Calculated properties

1. Sc5Al3 [P4/mmm]: r2SCAN+rVV10 average DOS within approximately ±0.4 eV of the Fermi level 0.832 states/eV per atom
2. Cd3Mg2Se5 [I-4m2], I at the Se position (site 1 of 3), site fraction 1/25: PBEsol substitutional energy 0.9 eV
3. PbK4F6 [R-3c], neutral missing Pb atom, 44-atom cell, chemical potentials of the pure elements: r²SCAN defect formation energy 3.8 eV
4. PdRb2F3Cl [Amm2], (110) slab, 3.5 Å thick: r2SCAN+SOC E_vac − E_CBM 2.7 eV